DFT (r2SCAN) run on Mn4Zn3Ga [Im-3m] finished: bulk modulus = 83 GPa